Computed values

## solid C8H20Sb2 (SMILES C[CH2][Sb]([CH2]C)[Sb]([CH2]C)[CH2]C), molecular solid, P21/c, 4 f.u. per primitive cell
rev-vdW-DF2 results
remark: this method missed its lab check on differences between like compounds; melting and decomposition are ignored; the crystal's bond lengths may be wrong, to judge by measurements; the crystal's vibrations may need more k-points; the crystal's structure is less sure, from a coarse mesh; this functional's sublimation energies depend on the pseudopotentials
log10 of the vapor pressure in Pa (25 °C): -3.2
log10 of the vapor pressure in Pa (100 °C): 0.7
log10 of the vapor pressure in Pa (150 °C): 2.5
log10 of the vapor pressure in Pa (200 °C): 3.9
sublimation temperature at a vapor pressure of 1 Torr: 412 K

## solid Os3(CO)9Se2, molecular crystal, space group P-1, 2 formula units per primitive cell
r2SCAN-D4//rev-vdW-DF2 results
remark: the same calculation in rev-vdW-DF2 missed its lab check on differences between like compounds; melting and decomposition are ignored; this method overstates metal-organics' vapor pressures, on average over tenfold
log10 of the vapor pressure in Pa (25 °C): -2.3
log10 of the vapor pressure in Pa (50 °C): -0.7
log10 of the vapor pressure in Pa (100 °C): 1.9
log10 of the vapor pressure in Pa (150 °C): 3.8
sublimation temperature at a vapor pressure of 1 Torr: 379 K

## solid AlCe(OtBu)7, molecular crystal, space group R3, 1 formula unit per primitive cell
r2SCAN+rVV10//rev-vdW-DF2 results
remark: the same calculation in rev-vdW-DF2 missed its lab check on differences between like compounds; melting and decomposition are ignored
log10 of the vapor pressure in Pa (25 °C): -8.2
log10 of the vapor pressure in Pa (175 °C): 0.6
log10 of the vapor pressure in Pa (225 °C): 2.4
log10 of the vapor pressure in Pa (275 °C): 3.8
sublimation temperature at a vapor pressure of 1 Torr: 490 K

## solid Cr(C8H12BN)(CO)3 (C8H12BN has SMILES C1=CB2CCCCN2C=C1), molecular crystal, space group P21/c, 4 formula units per primitive cell
PBE0-D4//rev-vdW-DF2 results
remark: the same calculation in rev-vdW-DF2 missed its lab check on differences between like compounds; melting and decomposition are ignored; this method overstates metal-organics' vapor pressures, on average over tenfold
log10 of the vapor pressure in Pa (25 °C): -1.6
log10 of the vapor pressure in Pa (100 °C): 2.0
log10 of the vapor pressure in Pa (150 °C): 3.7
log10 of the vapor pressure in Pa (200 °C): 5.0
sublimation temperature at a vapor pressure of 1 Torr: 376 K